First-principles data

Sr2CaSnSe4 [Cm] by r²SCAN -> net magnetic moment 0.00 μB per atom
MnSi$_{2}$B$_{2}$O$_{8}$ [P$\bar{3}$] by r²SCAN+U -> net magnetic moment 0.00 μB per atom
YCuMgS$_{3}$ [Cmcm] by HSE -> net magnetic moment 0.00 μB per atom
RbYTe$_{4}$ [P4/nbm] by r²SCAN+rVV10 -> net magnetic moment 0.00 μB per atom
KNa$_{2}$Au$_{3}$Te$_{3}$ [R$\bar{3}$c] by r²SCAN -> net magnetic moment 0.00 μB per atom
CsPtAs$_{3}$ [Cmcm] by r²SCAN+rVV10 -> net magnetic moment 0.00 μB per atom
LiLuPtGa [F$\bar{4}$3m] by r²SCAN -> net magnetic moment 0.00 μB per atom
Cs$_{5}$Sc$_{3}$Sb$_{2}$Te$_{10}$ [C2/m] by r²SCAN+D3 -> net magnetic moment 0.00 μB per atom
KBS3 [P21/c] by r²SCAN -> net magnetic moment 0.00 μB per atom
Rb4CoO2F3 [P4/nmm] by r²SCAN -> net magnetic moment 0.00 μB per atom
BaLa$_{2}$H$_{7}$ [I4/mmm] by r²SCAN -> net magnetic moment 0.00 μB per atom
yttrium sesquitelluride (Y$_{2}$Te$_{3}$) [P$\bar{4}$m2] by r²SCAN -> net magnetic moment 0.00 μB per atom
KEuCl$_{3}$ [R$\bar{3}$] by r²SCAN+rVV10 (remark: the magnetic order is undecided) -> net magnetic moment 1.40 μB per atom
KNa$_{2}$CuO$_{2}$ [I4mm] by r²SCAN -> net magnetic moment 0.00 μB per atom
Hg$_{3}$Au$_{2}$S$_{4}$ [P$\bar{4}$2c] by r²SCAN+rVV10 -> net magnetic moment 0.00 μB per atom
Ta$_{2}$W$_{3}$Si$_{4}$ [P2$_{1}$/c] by r²SCAN -> net magnetic moment 0.00 μB per atom
CaNi$_{2}$PtO$_{6}$ [C2] by r²SCAN (remark: the magnetic order is undecided) -> net magnetic moment 0.00 μB per atom
K$_{2}$MnPF [P4/nmm] by r²SCAN -> net magnetic moment 0.00 μB per atom
Cs$_{2}$Pb$_{3}$S$_{4}$ [Ibam] by GGA-PBE -> net magnetic moment 0.00 μB per atom
SrCoF$_{5}$ [C2/c] by PBE+U -> net magnetic moment 0.00 μB per atom
Na$_{2}$LaBiS$_{4}$ [I$\bar{4}$m2] by r²SCAN+rVV10 -> net magnetic moment 0.00 μB per atom
Ti$_{6}$BAs$_{2}$ [P$\bar{6}$2m] by r²SCAN -> net magnetic moment 0.00 μB per atom
titanium trihydride (TiH$_{3}$) [Pm$\bar{3}$n] by r²SCAN -> net magnetic moment 0.00 μB per atom
aluminium orthoborate (AlBO$_{3}$) [R$\bar{3}$] by r²SCAN -> net magnetic moment 0.00 μB per atom
RbCrHfF$_{7}$ [C2/m] by r²SCAN+U (remark: the magnetic order is undecided) -> net magnetic moment 0.00 μB per atom
NaSnVO$_{4}$ [Imma] by r²SCAN -> net magnetic moment 0.00 μB per atom
Sr$_{2}$PtGe [Cmcm] by GGA-PBE -> net magnetic moment 0.00 μB per atom
rutile vanadium(IV) oxide [P4$_{2}$/mnm] by GGA-PBE -> net magnetic moment 0.33 μB per atom
Pd2TeSe3 [P1] by r²SCAN+rVV10 -> net magnetic moment 0.00 μB per atom
NaVH$_{5}$ [P4/nmm] by GGA-PBE -> net magnetic moment 0.00 μB per atom
LuAuSi [P$\bar{6}$m2] by r²SCAN -> net magnetic moment 0.00 μB per atom
Cd2P3Cl [C2/c] by r²SCAN -> net magnetic moment 0.00 μB per atom